DFT results

amorphous SiO2, one NH3 molecule, at one cell's bottleneck, in a ring of 9 Si and 9 O atoms, centred 1.99 Å from the nearest atom of the undisturbed glass, closest contact H to O 2.14 Å by transition-state theory on r²SCAN+rVV10 (remark: not checked against measurements; a learned potential made the glass; may hold only below about 10^3 Pa; a lower path may be missing; uncertain by an order of magnitude or more; a real film may be far more permeable) => log10 of the permeability in mol/(m s Pa) (that cell's, dilute gas, 25 °C) -19.9
hydrogenated amorphous carbon (a-C:H, 36 at.% H, C96H54 cell), one NH3 molecule, at the bottleneck of a single glass model, 21-ring of C atoms, centered 1.25 Å from the nearest atom of the undeformed glass, closest gas–glass pair H–H at 1.65 Å by transition-state theory on r²SCAN+rVV10 (remark: not checked against measurements; the glass is a bond-switching model; may hold only below about 10^4 Pa; for the intact gas, which may also react with the glass; uncertain by an order of magnitude or more; a real film may be far more permeable) => log10 of the permeability in mol/(m s Pa) (that cell's, dilute gas, 25 °C) -38.8
SiOCN glass (H atomic fraction 11%, model stoichiometry Si40O40N18C10H14), one Xe atom by transition-state theory on PBE0-D3(BJ) on r²SCAN+rVV10 geometries (remark: not checked against measurements; the glass is a bond-switching model; may hold only below about 10^4 Pa; uncertain by an order of magnitude or more; a real film may be far more permeable) => log10 of the permeability in mol/(m s Pa) (dilute gas, 25 °C, median over 5 cells) -50.9
Si40O70 model of amorphous SiOₓ with x = 1.75, one Ar atom, bottleneck of one cell, ring = 7 Si + 7 O, d(bottleneck center–nearest atom) = 1.89 Å in the unperturbed host, guest–host d_min = 2.57 Å for Ar···O by transition-state theory on r²SCAN+rVV10 (remark: not checked against measurements; the glass is a bond-switching model; uncertain by an order of magnitude or more; a real film may be far more permeable) => log10 of the permeability in mol/(m s Pa) (that cell's, dilute gas, 200 °C) -30.3, log10 of the permeability in mol/(m s Pa) (that cell's, dilute gas, 400 °C) -25.4, log10 of the permeability in mol/(m s Pa) (that cell's, dilute gas, 900 °C) -20.4
amorphous Si42C10O64 cell representing H-free SiOC with 9 at.% C, one He atom by transition-state theory on rev-vdW-DF2 on r²SCAN+rVV10 geometries (remark: not checked against measurements; the glass is a bond-switching model; uncertain by an order of magnitude or more; a real film may be far more permeable; in some cells the top is approximate, as no saddle converged) => log10 of the permeability in mol/(m s Pa) (dilute gas, 25 °C, median over 5 cells) -15.8, log10 of the permeability in mol/(m s Pa) (dilute gas, 200 °C, median over 5 cells) -14.7, log10 of the permeability in mol/(m s Pa) (dilute gas, 400 °C, median over 5 cells) -14.1, log10 of the permeability in mol/(m s Pa) (dilute gas, 900 °C, median over 5 cells) -13.5
amorphous SiO2 with one OH group per six Si atoms (Si36O75H6 model), one CO2 molecule by transition-state theory on r²SCAN on r²SCAN+rVV10 geometries (remark: not checked against measurements; the glass is a bond-switching model; may hold only below about 10^4 Pa; uncertain by an order of magnitude or more; a real film may be far more permeable; in some cells a lower path may be missing) => log10 of the permeability in mol/(m s Pa) (dilute gas, 25 °C, median over 5 cells) -30.0
BPSG with an atomic ratio B:P:Si = 3:2:14 (modeled as Si28B6P4O75), one He atom, migration bottleneck in a single cell, within a ring of 4 Si, 1 B, 2 P and 7 O, nearest atom of the unperturbed glass 2.03 Å from the center, He–O the shortest contact at 2.33 Å by transition-state theory on r²SCAN+rVV10 (remark: not checked against measurements; the glass is a bond-switching model; uncertain by an order of magnitude or more; a real film may be far more permeable) => log10 of the permeability in mol/(m s Pa) (that cell's, dilute gas, 25 °C) -19.5, log10 of the permeability in mol/(m s Pa) (that cell's, dilute gas, 200 °C) -17.2, log10 of the permeability in mol/(m s Pa) (that cell's, dilute gas, 400 °C) -16.0, log10 of the permeability in mol/(m s Pa) (that cell's, dilute gas, 900 °C) -14.8
organosilicate glass (SiCOH) with CH3/Si = 2/3 (Si27C18O45H54 model), one NO molecule, one amorphous cell, at the diffusion path's bottleneck, nearest atom 1.58 Å from its center in the gas-free matrix, minimum penetrant–matrix distance O–H 2.47 Å by transition-state theory on r²SCAN+rVV10 (remark: not checked against measurements; the glass is a bond-switching model; the search can miss sites where the gas takes an electron or reacts; uncertain by an order of magnitude or more; a real film may be far more permeable) => log10 of the permeability in mol/(m s Pa) (that cell's, dilute gas, 25 °C) -16.6, log10 of the permeability in mol/(m s Pa) (that cell's, dilute gas, 200 °C) -15.7, log10 of the permeability in mol/(m s Pa) (that cell's, dilute gas, 400 °C) -15.2
SiBCN glass (H atomic fraction 8%, model stoichiometry Si28B24N54C8H10), one NH3 molecule, at one cell's bottleneck, in a ring of 6 Si, 3 B, 2 C and 7 N atoms, centred 1.44 Å from the nearest atom of the undisturbed glass, closest contact N to H 1.99 Å by transition-state theory on r²SCAN+rVV10 (remark: not checked against measurements; the glass is a bond-switching model; may hold only below about 10^-8 Pa; for the intact gas, which may also react with the glass; uncertain by an order of magnitude or more; a real film may be far more permeable) => log10 of the permeability in mol/(m s Pa) (that cell's, dilute gas, 25 °C) -27.3
amorphous-phase Ta2O5, one H2 molecule by transition-state theory on r²SCAN on r²SCAN+rVV10 geometries (remark: not checked against measurements; a learned potential made the glass; uncertain by an order of magnitude or more; a real film may be far more permeable; in some cells a lower path may be missing, or the top is approximate, as no saddle converged) => log10 of the permeability in mol/(m s Pa) (dilute gas, 25 °C, median over 5 cells) -35.6, log10 of the permeability in mol/(m s Pa) (dilute gas, 200 °C, median over 5 cells) -27.5, log10 of the permeability in mol/(m s Pa) (dilute gas, 400 °C, median over 5 cells) -23.4
amorphous Si4O5N2, one CO2 molecule, at one cell's bottleneck, in a ring of 6 Si, 3 N and 3 O atoms, centred 1.77 Å from the nearest atom of the undisturbed glass, closest contact C to O 2.40 Å by transition-state theory on r²SCAN+rVV10 (remark: not checked against measurements; a learned potential made the glass; for the intact gas, which may also react with the glass; uncertain by an order of magnitude or more; a real film may be far more permeable) => log10 of the permeability in mol/(m s Pa) (that cell's, dilute gas, 25 °C) -38.6, log10 of the permeability in mol/(m s Pa) (that cell's, dilute gas, 200 °C) -30.3, log10 of the permeability in mol/(m s Pa) (that cell's, dilute gas, 400 °C) -26.0, log10 of the permeability in mol/(m s Pa) (that cell's, dilute gas, 900 °C) -21.6
OSG network (SiCOH) of composition Si32C16O48H32 whose bridging units are 25% CH2, one HF molecule, bottleneck geometry for a single cell: centre to nearest atom of the empty glass 2.17 Å, ring composition 9 Si, 1 C and 8 O, shortest guest–glass separation H···O 1.57 Å by transition-state theory on r²SCAN+rVV10 (remark: not checked against measurements; the glass is a bond-switching model; may hold only below about 10^2 Pa; uncertain by an order of magnitude or more; a real film may be far more permeable) => log10 of the permeability in mol/(m s Pa) (that cell's, dilute gas, 25 °C) -15.6
phosphosilicate glass with one P to eight Si (modelled as Si32P4O74), one Kr atom, at one cell's bottleneck, in a ring of 7 Si, 2 P and 9 O atoms, centred 1.93 Å from the nearest atom of the undisturbed glass, closest contact Kr to O 2.66 Å by transition-state theory on r²SCAN+rVV10 (remark: not checked against measurements; the glass is a bond-switching model; uncertain by an order of magnitude or more; a real film may be far more permeable) => log10 of the permeability in mol/(m s Pa) (that cell's, dilute gas, 25 °C) -46.5, log10 of the permeability in mol/(m s Pa) (that cell's, dilute gas, 200 °C) -34.7, log10 of the permeability in mol/(m s Pa) (that cell's, dilute gas, 400 °C) -28.6, log10 of the permeability in mol/(m s Pa) (that cell's, dilute gas, 900 °C) -22.5